Calculated properties

Formula, Space group, System, Functional, Remark, Result
InZnSc, No. 189, "(101̄0) face, 6.6 Å thick film", DFT-r2SCAN, -, specific surface energy 1.25 J/m^2
tetragonal lead titanium oxide, -, "cadmium at the titanium position, 1 out of 8", DFT-HSE06, -, calculated widest DOS gap near the Fermi level EF 3.050 eV; calculated E_LUMO − E_HOMO 0.000 eV
Mo₂WTa₃, No. 123, "(101) face, 9.1 Å thick film", DFT-HSE06, doubtful: it includes the strain energy of another functional's geometry, specific surface energy 3.41 J/m^2
SnRuSc₂, -, "thin film exposing the (110) face, approximately 9 Å thick, indexed in the ordered unit cell, with Ni on the outermost Ru sites", DFT-PBEsol, -, mean distance to the closest neighbouring atom 2.710 angstrom; thickness between the outermost atoms 6.964 angstrom; nearest-neighbor distance between a substituted site and the rest of the film 2.485 angstrom
Ir3NiB3, R-3, -, SOGGA, -, N(E) within ~0.4 eV of EF 0.366 states/eV per atom
Pd₈Te, -, "thin film exposing the (110) face, thickness ~12 Å, Ni replacing the outermost Pd atoms", DFT-HSE06, -, calculated Eg 0.00 eV
BaMgS2O8, R-3, "V substituting for S, 25% V", DD-r2SCANH, -, calculated widest DOS gap near the Fermi level EF 3.680 eV; calculated E_LUMO − E_HOMO 1.357 eV; net magnetic moment of the simulation cell (spin only) 1 μB; maximum spin magnetic moment on a single atom 0.400 μB
Al₂In₃B₃P₈, No. 16, -, DFT-HSE06, -, calculated Eg 1.25 eV
TiHfSi₂O₈, No. 21, -, MS0, -, calculated widest DOS gap near the Fermi level EF 2.999 eV; calculated E_LUMO − E_HOMO 2.999 eV
ScCoTiSi2, C2/m, "(010) surface, 3.9 Å film", DFT-r2SCAN, -, calculated Eg 0.00 eV
BaMgCu, P4/nmm, "neutral Cu vacancy, 24-atom cell", DFT-HSE06, -, N(E) within ~0.4 eV of EF 0.645 states/eV per atom
Ga₄Se₃S, No. 26, "two-dimensional structure, layer count 1", HSE06+D3, -, calculated smallest direct gap 3.057 eV
Ba2SrCa, F-43m, "(110) surface, 16.6 Å film", DFT-PBEsol, -, vacuum work function 2.60 eV
Pt₂TiS₂Se₄, No. 164, "chlorine at the selenium position (site 1 of 2), 1 out of 16", r2SCAN+D3(BJ), -, substitutional energy 0.24 eV
Co₃Rh₃Mo₂, No. 187, "gold at the cobalt position, 1 out of 9", DFT-r2SCAN, -, lattice parameter along the a axis 5.346 angstrom; cell length c 4.293 angstrom; average bond length at the dopant site (12 nearest neighbors) 2.717 angstrom; ΔV_atom/V_atom 2.295 %
Al₆IrSi₂, No. 189, -, PET-OMat-S (machine-learned potential), without LO-TO splitting, highest Γ-point phonon frequency 358 1/cm